Calculated properties

ωB97M-V/SMD//B3LYP-D4 with no outer waters gives the triply charged cation [Ce(CH₄N₂O)(H₂O)₇]³⁺ in water (dodecahedral, doublet, ligand bound by 1 carbonyl O; ligand, in any protonation state: urea) an intrinsic atomic orbital partial charge on cerium of 1.54 e, an intrinsic atomic orbital charge on the urea ligand of 0.25 e, an average intrinsic atomic orbital (IAO) charge per coordinated water molecule of 0.17 e, a maximum hydrogen IAO charge of 0.433 e and a spin population ρs(Ce) of 1.01.

ωB97M-V/SMD//B3LYP-D4 with no outer waters predicts that aqueous [Ce(C4H4O4)(H2O)8]⁺ (capped square antiprismatic, doublet, ligand bound by 1 carboxyl O; ligand, in any protonation state: succinate) has an intrinsic atomic orbital partial charge on cerium of 1.45 e, an intrinsic atomic orbital charge on the succinate ligand of -1.40 e, an average intrinsic atomic orbital (IAO) charge per coordinated water molecule of 0.12 e, a maximum hydrogen IAO charge of 0.427 e and a spin population ρs(Ce) of 1.01.

ωB97M-V/SMD//B3LYP-D4 with no outer waters gives the [Ce(HPO₄)(H₂PO₄)(H₂O)₄] species in an aqueous medium (distorted pentagonal bipyramidal, doublet, ligand bound by 3 phosphoryl O, protonated at phosphoryl O ×3; ligand, in any protonation state: phosphate) an intrinsic atomic orbital partial charge on cerium of 1.51 e, a sum of IAO partial charges over the atoms of the H₂PO₄ ligand of -0.87 e, a sum of IAO partial charges over the atoms of the HPO₄ ligand of -1.29 e, an average intrinsic atomic orbital (IAO) charge per coordinated water molecule of 0.16 e, a maximum hydrogen IAO charge of 0.432 e and a spin population ρs(Ce) of 1.01.